Calculated properties

Formula & Space group & Theory & Resistivity times mean free path along worst axis [×10⁻¹⁶ Ω m²] \\
\hline
Y3Ni2Zn9 & Immm & r²SCAN & 23.1 \\
Ir2Al2Si & P-3m1 & r²SCAN & 19.4 \\
TiPt2Ga2 & Pmmn & r²SCAN & 57.7 \\
SrRhIr2Ga4 & R-3m & r²SCAN & 41.7 \\